Q: What does RPBE//r²SCAN+rVV10 give for the removal of one surface atom as HfBr4(g) on initially bare monoclinic HfO2(-111), after adsorbing 5.3 HBr per nm² (1.31 nm² cell) (remark: not checked against measurements; a rebuilt layer, which a real surface needn't reach; an upper bound)?
A: The energy cost of removal at the easiest site found, with any ligands abstracted from the surface is 1.18 eV.

Task: estimate the RPBE//r²SCAN+rVV10 result for the removal of one surface atom as AlCl3(g) on AlN(10-10), with one OH on each top Al and one H on each top N, after adsorbing 4.3 HCl per nm² (0.93 nm² cell) (remark: not checked against measurements; a rebuilt layer, which a real surface needn't reach; an upper bound; the starting surface has a lower form).
Answer: energy cost of removal at the easiest site found, with any ligands abstracted from the surface 3.12 eV